Computed values

Compound  Symmetry  Theory  Density of electronic states g(E) within roughly 0.4 eV on either side of the Fermi level [states/eV per atom]
Zr2Pt3Se10  P-3m1  rVV10  0.208